## ilmenite-type NbLiO₃, +2.25% axial strain in the [11̄00] direction
QSGW results
calculated band gap: 6.89 eV
measured: unstrained NbLiO3 (trigonal, R3c): band gap 4.0 eV

## Sc₅Ge₃ [P6₃/mcm], (0001) plane strained biaxially by +3%, remaining dimensions unchanged
DFT-PBEsol results
energy relative to the unstrained cell: 26.74 meV/atom
mean in-plane stress, positive in tension: 6.764 GPa

## Pd₄YCaSi₂P₂ [P4mm], +3% axial strain in the [110] direction
DFT-PBEsol results
remark: doubtful
extinction coefficient at 589 nm: 2.636

## Cs2AgPbBr5Cl [I4mm]
DFT (LDA) results
density of states within about 0.2 eV of the Fermi level: 0.128 states/eV per atom

## Au3Ga3Se4Te2, sheet
DFT-r2SCAN results
density of states within about 0.2 eV of the Fermi level: 0.230 states/eV per atom

## C7H11NO5 [P-1], -2% uniaxial strain along [010]
r²SCAN+D3(BJ) results
remark: doubtful
mean electron mass: 7.43 electron masses

## Pt2Mo-type Ni₂V [Immm], (001) biaxial strain, ε = +1.2%
PET-OMAD-S (machine-learned potential) results
energy relative to the unstrained cell: 4.005 meV/atom
mean in-plane stress, positive in tension: 4.776 GPa

## ordered Cr₃Sn₀.₅Si₀.₅ [P3]
DFT (LDA) results
remark: doubtful: it includes the strain energy of another functional's geometry
energy of formation: -0.03 eV per atom